Calculated properties

Q: What does B2GP-PLYP-D3(BJ)//ωB97X-D3(BJ) give for the electron-impact fragmentation of ZrF3Cl gas into the cation ZrF2Cl⁺ and the atomic anion F⁻ (remark: not checked against measurements)?
A: The reaction threshold energy from thermochemistry at 0 K is 11.21 eV.

Task: estimate the CCSD(T)//ωB97X-D3(BJ) result for the gas-phase dissociative electron attachment e⁻ + SeMe(SMe) → Se(SMe) + CH3⁻ (remark: not checked against measurements).
Answer: reaction threshold energy from thermochemistry at 0 K 2.24 eV

Task: estimate the PBE0-D3(BJ)//ωB97X-D3(BJ) result for gas-phase H2O⁺ formation via e⁻ + ZnCl2(OH2) → ZnCl2 + H2O⁺ + 2e⁻ (remark: not checked against measurements).
Answer: reaction threshold energy from thermochemistry at 0 K 12.93 eV

Task: estimate the ωB97M-V//ωB97X-D3(BJ) result for dissociative ionization of gaseous WFCl4 into WCl4 + F⁺ + 2 e⁻ by electron impact (remark: not checked against measurements).
Answer: reaction threshold energy from thermochemistry at 0 K 21.66 eV